| crystal | system | functional | remark | result |
|---|---|---|---|---|
| wurtzite Al0.75Sc0.25N with Ti on 12.5% of the cation sites and compensating vacancies on 4.17% of the cation sites | stress-free, one quasi-random Al28Sc12Ti6N48 cell | r2SCAN+rVV10 | not checked against measurements | cell parameter a 3.299 Å; unit-cell edge c 4.776 Å |
| amorphous 2:1:1 indium-gallium-zinc oxide | In atom (bonded to 5 O; 2.57 Å from the defect) at an O vacancy holding two H (charge +2; as one H on metal and a hydroxyl; the missing O was bonded to 3 In; nearest metals In at 1.9 Å, In at 2.1 Å, In at 2.3 Å, In at 3.1 Å and Ga at 3.3 Å) | r2SCAN meta-GGA | such values missed their lab check, which had only other elements; a learned potential made the glass | ¹¹⁵In NMR quadrupolar coupling parameter C_Q 213 MHz; EFG asymmetry parameter η 0.85 |
| peroxo species hosting self-trapped holes (charge state +2) in amorphous In-Ga-Zn-O (cation composition 5:1:6) | on atoms within a few Å of an O site at the top of the valence band, originally bonded to Ga at 1.88 Å, Zn at 2.00 Å, In at 2.15 Å, Zn at 2.17 Å, Fermi level at the conduction band minimum, against the perfect film | HSE06 (relaxed in HSE06) | a learned potential made the glass; not checked against measurements, and a related check on crystals missed; one site in one model; includes a lasting rearrangement of the glass | formation energy at charge +2 2.68 eV |
| WSi2(110)/w-GaN(0001)/WSi2(110) heterostructure under short-circuit boundary conditions | 8 cation planes thick, tetragonal WSi2 strained to fit the film, abrupt single-domain model | PBEsol with a finer k-mesh on r2SCAN+rVV10 geometries | the same calculation in HSE06 missed its lab check; the electrode is strained by up to 6.1%; an electrode reconstructed; a band edge may be pinned at the Fermi level; in GaN, electron barriers came out too high and hole barriers too low | EC − EF at the interface that the polarisation points away from 0.29 eV; EC − EF at the interface that the polarisation points towards 1.11 eV; depth of the valence-band maximum below the electrode Fermi level (P away from the interface) 1.59 eV; EF − EV at the interface that the polarisation points towards 0.78 eV |
| layered hexagonal (held flat) ZnO | clamped to the wurtzite phase's (0001) plane at -2% biaxial strain | DFT-LDA | the same calculation in HSE06 missed its lab check | calculated energy gap 1.05 eV |
| free-standing HfO2 slab (parent phase: non-polar orthorhombic Pbcn, orientation: (111), cation layers: 5) | indexed using lattice parameters 4.9, 5.7 and 5.2 Å, applied biaxial strain of -3%, nothing adsorbed | r2SCAN+rVV10 | not checked against measurements; the film left that phase as it relaxed, and what it became depends on the search | average metal–oxygen bond distance for surface O bonded to 2 cations 2.00 Å; average Bader charge of 2-fold coordinated surface O -1.27 e; average metal–oxygen bond distance for surface O bonded to 3 cations 2.14 Å; average Bader charge of 3-fold coordinated surface O -1.34 e; average metal–oxygen bond distance for surface O bonded to 4 cations 2.21 Å; average Bader charge of 4-fold coordinated surface O -1.34 e |
| gas-phase ion-pair formation e⁻ + SiH3(iBu) → SiH2(iBu)⁺ + H⁻ + e⁻ | - | ωB97M-V//ωB97X-D3(BJ) | not checked against measurements | thermodynamic threshold energy at 0 K 9.82 eV |
| neutral Sn atom interacting with a neutral Au atom in vacuum | lowest state found, V(r)/(Z_1Z_2e²/4πε_0r) | scalar-relativistic r2SCAN | not checked against measurements | screening function at an interatomic distance of 1.5 Å 0.000927; screening function at an interatomic distance of 1.6 Å 0.000602; screening function at an interatomic distance of 1.8 Å 0.000207; screening function at an interatomic distance of 2 Å 1.12e-05; screening function at an interatomic distance of 2.2 Å -8.2e-05; screening function at an interatomic distance of 2.4 Å -0.000122 |
| gas-phase dissociative ionization e⁻ + InMe(OSiH3) → InMe⁺ + SiH3O + 2 e⁻ | - | B2GP-PLYP-D3(BJ)//ωB97X-D3(BJ) | not checked against measurements | thermodynamic threshold energy at 0 K 10.14 eV |
| [HfF3(OH)3]2- (solvent: water) | singlet octahedral complex | B3LYP-D4/C-PCM with no outer waters | - | highest harmonic vibrational frequency 3839 1/cm |
| amorphous InGaZnO4 of low density (5.53 g/cm³) | Ga atom (bonded to 4 O; 3.61 Å from the defect) at interstitial H (charge -1; as a hydroxyl; nearest metals Zn at 2.4 Å, Zn at 2.6 Å, In at 2.8 Å, Zn at 3.2 Å and In at 3.3 Å) | r2SCAN meta-GGA | such values missed their lab check; a learned potential made the glass; metals trap two of the electrons, and in HSE06 such forms are almost never as stable as charge +1 | ⁷¹Ga quadrupole coupling C_Q (eQV_zz/h) -24.1 MHz; EFG asymmetry parameter η 0.37 |
| CoCl2(10-14) | reaction Co(CO)* + CO(g) → Co(CO)2* at a top Co atom (originally bonded to 5 Cl), 1.49 nm² cell | ωB97M-V//r2SCAN+rVV10 | not checked against measurements; another spin state is close in energy | reaction energy ΔE for taking up the ligand 1.04 eV |
| clean ruthenium (0001) surface | reaction Ru(EtCp)2 → C14H17Ru* + H* (dissociative adsorption), surface cell area 1.01 nm² | transition-state theory on rev-vdW-DF2//r2SCAN+rVV10 | r2SCAN+rVV10 missed its lab check on barriers; crowded by its periodic images | log₁₀ of the first-order rate constant for reaction from the adsorbed state, in s⁻¹, at 100 °C 2.7; log₁₀ of the first-order rate constant for reaction from the adsorbed state, in s⁻¹, at 200 °C 4.8; log₁₀ of the first-order rate constant for reaction from the adsorbed state, in s⁻¹, at 300 °C 6.2; log₁₀ of the first-order rate constant for reaction from the adsorbed state, in s⁻¹, at 400 °C 7.2 |
| otherwise H-covered Ge(001)-2×1 | reaction C2H4(g) → C2H4* (addition to dangling bonds; one C atom bonds to each site) at the two atoms of one dimer (bare Ge and bare Ge), 2.56 nm² cell | r2SCAN+rVV10 | - | R_C–Ge (product, shorter of two bonds formed) 2.03 Å; longer of the two new C-Ge bond distances in the product 2.03 Å |
| amorphous 4:1:1 indium-gallium-zinc oxide | O atom (bonded to 3 In and 1 Zn; 3.97 Å from the defect) at an O vacancy (charge +2; the missing O was bonded to 2 In, 1 Ga and 1 Zn; nearest metals Ga at 2.3 Å, In at 2.3 Å, In at 2.5 Å, Zn at 2.7 Å and In at 3.6 Å) | HSE06 on r2SCAN geometries | such values missed their lab check; a learned potential made the glass; includes a lasting rearrangement of the glass | ¹⁷O NMR quadrupolar coupling parameter C_Q 1.46 MHz |
| amorphous SiO2 with 4.1 OH/nm² | band of the bend of OH bonded to Si (mixed with the Si-O stretch of OH bonded to Si; motion of the slab's own bonds; one mode per cell) at the reacting site after the step O-H* + Si2Cl6 → O-Si(SiCl3)Cl2* + HCl (SiCl3 = trichlorosilyl), 1.5 nm² supercell | GGA-PBEsol | such values missed their lab check in r2SCAN+rVV10; one small patch, and a learned potential made the glass; the product may have lower forms | harmonic frequency 893 1/cm |
| non-polar orthorhombic HfO2 (space group Pbcn) co-doped with 3.12 cat.% In and 3.12 cat.% Nb | fully relaxed, single Hf30InNbO64 SQS | HSE06 on r2SCAN+rVV10 geometries | not checked against measurements | calculated energy gap (counting any defect levels) 5.21 eV |
| the gas-phase reaction SnBr4 + HF → SnFBr3 + HBr | - | ωB97M(2)//PBE0-D3(BJ) | not checked against measurements; the barrier from the reactants' complex may be much higher | enthalpy of activation, ΔH‡, at T = 298 K for a single step, with separated reactants as the zero of enthalpy 78.9 kJ mol⁻¹ |
| CH3N(CH3)CHCHN(CH3)CH3(a) → CH3N(CH3)CHCN(CH3)CH3(a) + H(a) on the Co(0001) facet | - | harmonic transition-state theory on optB88-vdW//rev-vdW-DF2 | the same calculation in rev-vdW-DF2 missed its lab check on barriers | log10 of the forward rate constant in s⁻¹ at 200 °C 9.7; log10 of the forward rate constant in s⁻¹ at 300 °C 10.3; log10 of the forward rate constant in s⁻¹ at 400 °C 10.8; log10 of the reverse rate constant in s⁻¹ at 300 °C, per site at unit coverages 6.8; log10 of the probability of reaction per surface impingement from the gas at 300 °C 0.0 |
| gaseous BrCl | name: bromine monochloride | PBE0-D3(BJ)//ωB97X-D3(BJ) | not checked against measurements | vertical ionization energy 10.79 eV; adiabatic ionization energy 10.71 eV; E(neutral) − E(anion) with both at the neutral equilibrium geometry 1.19 eV; adiabatic electron affinity EA_ad 2.61 eV; VDE of the anion 3.98 eV |
| bare (100) face of TiN | reaction Et2S → C4H9S* + H* (by C-H scission, on the surface's metal atoms; Et2S = diethyl sulfide), 1.16 nm² surface unit cell | rev-vdW-DF2//r2SCAN+rVV10 | r2SCAN+rVV10 missed its lab check on barriers | ETS − EIS, with the adsorbed state as initial state (IS) 1.65 eV; transition-state energy relative to the separated reactants 0.71 eV |
| amorphous In-Ga-Zn oxide (In:Ga:Zn = 3:1:1) | In atom (bonded to 6 O; 3.66 Å from the defect) at an O vacancy holding two H (charge 0; as two H on metals; the missing O was bonded to 3 In and 1 Ga; nearest metals Ga at 1.8 Å, In at 2.3 Å, In at 2.7 Å, In at 2.7 Å and In at 3.4 Å) | r2SCAN meta-GGA | such values missed their lab check, which had only other elements; a learned potential made the glass | ¹¹⁵In NMR quadrupolar coupling parameter C_Q -142 MHz; EFG asymmetry parameter η 0.69 |
| HCHO(ads) on CoSi2(111) with Si termination and a precoverage of 16.1 Si/nm² | 1.12 nm² surface supercell | optB88-vdW//rev-vdW-DF2 | the same calculation in rev-vdW-DF2 missed its lab check on clean surfaces | adsorption energy E_ads (negative = bound) -1.51 eV; shift in adsorption energy vs. the clean surface (positive if weaker) -0.27 eV |
| gas-phase reaction CoCp(CO) + C6H5OH → CoH(OC6H5)Cp(CO) | second reactant: a molecular model of a phenolic hydroxyl; surface modeled: an oxidised carbon mask, or a resist | ωB97M-V//ωB97X-D3(BJ) | - | Eckart κ(T) at T = 100 °C for the highest TS of the reaction on the singlet surface 2.9; Eckart κ(T) at T = 200 °C for the highest TS of the reaction on the singlet surface 1.9; Eckart κ(T) at T = 300 °C for the highest TS of the reaction on the singlet surface 1.5; Eckart κ(T) at T = 400 °C for the highest TS of the reaction on the singlet surface 1.4 |